Compound & Space group & Method & Rms displacement along one axis at 0 K (Ta) [Å] & Rms displacement along one axis at 0 K (Co) [Å] & Rms displacement along one axis at 0 K (Ga) [Å] & Rms displacement along one axis at 0 K (Sb) [Å] \\
\hline
Ta2Co2GaSb & I-42d & r2SCAN & 0.027 & 0.035 & 0.037 & 0.030 \\